DFT results

1. Zr3N2S (P63/mmc), C substituting for S, 1 in 6: r2SCAN+SOC substitutional energy 2.62 eV
2. Ni<sub>5</sub>GaAs (P4/mmm, tetragonal), cobalt incorporated on the arsenic sublattice (Co<sub>As</sub>), 1 in 4: HSE06 (remark: doubtful) substitutional energy 2.68 eV
3. Fe<sub>2</sub>AlB<sub>2</sub> MAB phase, manganese incorporated on the iron sublattice (Mn<sub>Fe</sub>), 1 in 10: PBEsol substitutional energy -0.14 eV
4. Ga7Te10 (R32), Co substituting for Te (site 2 of 5), 1 in 20: BEEF-vdW (remark: doubtful: it includes the strain energy of another functional's geometry) substitutional energy 1.85 eV
5. CuHg<sub>2</sub>GaSe<sub>4</sub> (I-4, tetragonal), nickel incorporated on the gallium sublattice (Ni<sub>Ga</sub>), 1 in 5: PBEsol (remark: doubtful) substitutional energy 1.56 eV
6. Zr<sub>3</sub>Pd<sub>4</sub> (R-3, rhombohedral), lithium incorporated on the palladium sublattice (Li<sub>Pd</sub>) (site 2 of 3), 1 in 16: HSE06 substitutional energy 1.33 eV
7. Ba2SiTe4 (P21/m), La substituting for Ba (site 2 of 2), 1 in 8: PET-OMat-S (machine-learned potential) substitutional energy 0.60 eV
8. ZnN<sub>6</sub> (C2, monoclinic), magnesium incorporated on the zinc sublattice (Mg<sub>Zn</sub>), 1 in 6: HSE06 (remark: doubtful: the cell isn't fully relaxed) substitutional energy -1.98 eV
9. AsP (P2<sub>1</sub>/m, monoclinic), silicon incorporated on the arsenic sublattice (Si<sub>As</sub>), 1 in 16: rVV10 substitutional energy 0.38 eV
10. Hf<sub>3</sub>Fe<sub>2</sub>Ni (P4/mmm, tetragonal), cobalt incorporated on the nickel sublattice (Co<sub>Ni</sub>), 1 in 4: r²SCAN substitutional energy 0.22 eV
11. MgPt6Bi (P4/mmm), Ag substituting for Pt (next to 4 Mg and 8 Pt), 1 in 24: MACE-MPA-0 (machine-learned potential) substitutional energy 0.58 eV
12. TiTa<sub>2</sub>B<sub>4</sub> (Immm, orthorhombic), niobium incorporated on the tantalum sublattice (Nb<sub>Ta</sub>), 1 in 10: MACE-MPA-0 (machine-learned potential) substitutional energy -0.02 eV
13. Li<sub>2</sub>AlBS<sub>4</sub> (I-4, tetragonal), beryllium incorporated on the boron sublattice (Be<sub>B</sub>), 1 in 8: r2SCAN+D3(BJ) substitutional energy 0.38 eV
14. Cu<sub>2</sub>CdSnS<sub>3</sub>Se (Cm, monoclinic), bismuth incorporated on the tin sublattice (Bi<sub>Sn</sub>), 1 in 4: OFR2 (remark: doubtful: it includes the strain energy of another functional's geometry) substitutional energy 1.11 eV
15. TiPdPb (F-43m, cubic), gallium incorporated on the lead sublattice (Ga<sub>Pb</sub>), 1 in 8: OFR2 (remark: doubtful: it includes the strain energy of another functional's geometry) substitutional energy -0.26 eV
16. Bi2Si3O9 (P63/m), Zn substituting for Bi, 1 in 4: r²SCAN (remark: doubtful: a missing or small moment may come from starting with too little spin, or none) substitutional energy 2.70 eV
17. Ti<sub>3</sub>Ta<sub>4</sub>NbC<sub>4</sub> (P3m1, trigonal), tungsten incorporated on the niobium sublattice (W<sub>Nb</sub>), 1 in 4: PBEsol substitutional energy 0.41 eV
18. Ba<sub>3</sub>Ta<sub>4</sub>O<sub>12</sub> (Im-3m, cubic), antimony incorporated on the tantalum sublattice (Sb<sub>Ta</sub>), 1 in 8: HSE06 substitutional energy 4.97 eV
19. Cd<sub>2</sub>Sn<sub>2</sub>As<sub>3</sub>Sb (C2, monoclinic), selenium incorporated on the arsenic sublattice (Se<sub>As</sub>) (site 1 of 2), 1 in 12: PET-MAD-S 1.6 (machine-learned potential) substitutional energy -0.46 eV
20. MoCr<sub>2</sub> (Fd-3m, cubic), tungsten incorporated on the chromium sublattice (W<sub>Cr</sub>), 1 in 16: LAK (remark: doubtful: it includes the strain energy of another functional's geometry) substitutional energy -0.09 eV
21. Pt<sub>9</sub>ZnSn<sub>2</sub> (P4/mmm, tetragonal), bismuth incorporated on the tin sublattice (Bi<sub>Sn</sub>), 1 in 8: PBEsol substitutional energy 1.36 eV
22. Mo<sub>2</sub>V<sub>2</sub>S<sub>5</sub>Te<sub>3</sub> (P3m1, trigonal), antimony incorporated on the tellurium sublattice (Sb<sub>Te</sub>) (site 1 of 3), 1 in 9: r²SCAN (remark: doubtful: it includes the strain energy of another functional's geometry) substitutional energy 0.85 eV
23. PtTe (R-3m, rhombohedral), germanium incorporated on the tellurium sublattice (Ge<sub>Te</sub>), 1 in 14: rMS-RPBEl (remark: doubtful: it includes the strain energy of another functional's geometry) substitutional energy 0.40 eV
24. ZrSnS2Te2 (P3m1), Bi substituting for Sn (next to 6 S), 1 in 8: r2SCAN+rVV10 substitutional energy 0.45 eV